With r2SCAN meta-GGA, we obtain for Y4CuZn in P4/mmm, tetragonal (with the lattice vectors of Y4AgZn) a lowest optical phonon frequency at Γ (imaginary shown as negative) of 53.46 cm-1.
Calculations on ScHfSnN in P-6m2, hexagonal with DFT (PBEsol) yield a lowest optical phonon frequency at Γ (imaginary shown as negative) of 61.49 cm-1, a ρph(300 K) in the ab plane of 14.72 μΩ·cm, a phonon resistivity ρph parallel to c at T = 300 K of 70.92 μΩ·cm, a λe-ph of 0.327 and an electron mean free path λ (300 K) of 8.490 nm.
With PET-OMAD-S (machine-learned potential), we obtain for SrRu2BGe2 in P4/mmm, tetragonal a lowest optical phonon frequency at Γ (imaginary shown as negative) of 119.3 cm-1.
With GFN1-xTB (tight binding), we obtain for Ti3TaCN3 in P4/mmm, tetragonal a lowest optical phonon frequency at Γ (imaginary shown as negative) of 164.5 cm-1.
With DFT (PBEsol), we obtain for lead diselenide (PbSe2) in I4/mcm, tetragonal ((001) biaxial strain, ε∥ = +1.5%, ε⊥ = 0) a lowest optical phonon frequency at Γ (imaginary shown as negative) of -46.57 cm-1.
With DFT (PBEsol), we obtain for SnSi5 in I-4m2, tetragonal a lowest optical phonon frequency at Γ (imaginary shown as negative) of 80.76 cm-1, a mean κ_lat (T = 300 K) of 36.84 W m-1 K-1, a κph(300 K) perpendicular to the c axis of 42.78 W m-1 K-1 and an average κL at 300 K (isotopically pure) of 39.86 W m-1 K-1.
Calculations on KLiO in Cmce, orthorhombic (sheared by +0.75% between the [100] and [010] axes) with r2SCAN meta-GGA yield a lowest optical phonon frequency at Γ (imaginary shown as negative) of 24.91 cm-1, an average high-frequency dielectric constant of 2.836 and a static refractive index n(0) averaged over directions of 1.684.
With DFT (PBEsol), we obtain for In2Ga2SbAs3 in R3m, rhombohedral a lowest optical phonon frequency at Γ (imaginary shown as negative) of 34.15 cm-1, a mean κ_lat (T = 300 K) of 12.96 W m-1 K-1, a κph(300 K) perpendicular to the c axis of 13.86 W m-1 K-1 and an average κL at 300 K (isotopically pure) of 13.05 W m-1 K-1.
Calculations on V2Ni in Fmmm, orthorhombic ((010) biaxial strain, ε = +2%) with MEAM (force field) (remark: doubtful: it relaxed to a cell whose proportions differ from the given one's by over 8%) yield a lowest optical phonon frequency at Γ (imaginary shown as negative) of 113.1 cm-1.
Calculations on RuWCN in Pmn2_1, orthorhombic with DFT (PBEsol) yield a lowest optical phonon frequency at Γ (imaginary shown as negative) of 111.2 cm-1.
Calculations on Ti3Au in P4/mmm, tetragonal ((001) biaxial strain, ε = +1%) with PET-OMAD-S (machine-learned potential) yield a lowest optical phonon frequency at Γ (imaginary shown as negative) of 95.70 cm-1.
With PET-OMAD-S (machine-learned potential), we obtain for ScGaAl2N4 in Cmmm, orthorhombic (-0.75% axial strain in the [100] direction) a lowest optical phonon frequency at Γ (imaginary shown as negative) of 193.1 cm-1.
With DFT (PBEsol), we obtain for stannite-type Cu2CdGeTe4 (at a pressure of 1 GPa) a lowest optical phonon frequency at Γ (imaginary shown as negative) of 38.91 cm-1.
With DFT (PBEsol), we obtain for VAu7 in Fm-3m, cubic a lowest optical phonon frequency at Γ (imaginary shown as negative) of 55.55 cm-1.
With DFT (PBEsol), we obtain for AgScZr2 in Pmm2, orthorhombic a lowest optical phonon frequency at Γ (imaginary shown as negative) of 97.78 cm-1, a ρph(300 K) in the ab plane of 52.98 μΩ·cm, a phonon resistivity ρph parallel to c at T = 300 K of 66.77 μΩ·cm, a λe-ph of 0.680 and an electron mean free path λ (300 K) of 2.755 nm.
With PET-MAD-S 1.6 (machine-learned potential), we obtain for CaLaNi2Si4 in Amm2 (at 2 GPa) a lowest optical phonon frequency at Γ (imaginary shown as negative) of 87.56 cm-1.
Calculations on Ti2Rh in I4/mmm, tetragonal (-2% axial strain in the [001] direction) with DFT (PBEsol) yield a lowest optical phonon frequency at Γ (imaginary shown as negative) of 178.8 cm-1.
Calculations on PbSnSeS in Pmm2, orthorhombic ((100) biaxial strain, ε∥ = +3%, ε⊥ = 0) with SevenNet-l3i5 (machine-learned potential) yield a lowest optical phonon frequency at Γ (imaginary shown as negative) of -117.5 cm-1.
Calculations on CuAl3As2Se2 in P-4m2 with DFT-LDA yield a lowest optical phonon frequency at Γ (imaginary shown as negative) of 57.83 cm-1.
Calculations on δ′-dititanium nitride with HSE12s yield a lowest optical phonon frequency at Γ (imaginary shown as negative) of 231.9 cm-1.
With DFT-LDA, we obtain for In2IBr in P-1, triclinic a lowest optical phonon frequency at Γ (imaginary shown as negative) of 17.88 cm-1.
With DFT (PBEsol), we obtain for Hf6NiGe2 in P-62m, hexagonal (-1% axial strain in the [0001] direction) a lowest optical phonon frequency at Γ (imaginary shown as negative) of 98.83 cm-1.
With DFT (PBEsol), we obtain for Ba2TiMnSe6 in P-3m1, trigonal ((0001) biaxial strain, ε = +0.75%) (remark: not the ground state) a lowest optical phonon frequency at Γ (imaginary shown as negative) of -43.78 cm-1.
Calculations on HgHfPd in P4/nmm, tetragonal with SevenNet-l3i5 (machine-learned potential) yield a lowest optical phonon frequency at Γ (imaginary shown as negative) of 43.67 cm-1.
Calculations on MnGaP2O8 in C2, monoclinic (with the lattice vectors of AlGaP2O8) with HSE06 hybrid DFT yield a lowest optical phonon frequency at Γ (imaginary shown as negative) of 56.85 cm-1.
Calculations on lutetium pyrogermanate (Lu2Ge2O7) in Fd-3m, cubic (with the lattice vectors of Lu2Si2O7) with r2SCAN meta-GGA yield a lowest optical phonon frequency at Γ (imaginary shown as negative) of 78.73 cm-1, an average high-frequency dielectric constant of 4.014, a static refractive index n(0) averaged over directions of 2.003 and a Δn (ne − no) of 0.000.
With PET-MAD-S 1.6+D3(BJ) (machine-learned potential), we obtain for CsRbCd2P2 in P4mm, tetragonal ((001) biaxial strain, ε = -0.8%) a lowest optical phonon frequency at Γ (imaginary shown as negative) of 66.62 cm-1.
With PET-OMat-S (machine-learned potential), we obtain for HfNb in P2_1/m, monoclinic a lowest optical phonon frequency at Γ (imaginary shown as negative) of 67.01 cm-1.
With r2SCAN meta-GGA, we obtain for TiIr7 in Fm-3m, cubic ((001) biaxial strain, ε = -1%) a lowest optical phonon frequency at Γ (imaginary shown as negative) of 102.1 cm-1.
Calculations on NaAlAsH in P6_3mc, hexagonal (+1% axial strain in the [11-20] direction) with DFT (PBEsol) yield a lowest optical phonon frequency at Γ (imaginary shown as negative) of 57.83 cm-1, an average high-frequency dielectric constant of 6.700 and a static refractive index n(0) averaged over directions of 2.588.
With r2SCAN meta-GGA, we obtain for L12 Ni3Fe ((001) biaxial strain, ε = -1.2%) a lowest optical phonon frequency at Γ (imaginary shown as negative) of 213.3 cm-1.
With PET-MAD-S 1.6 (machine-learned potential), we obtain for KRb2InF4 in Pm a lowest optical phonon frequency at Γ (imaginary shown as negative) of -158.4 cm-1.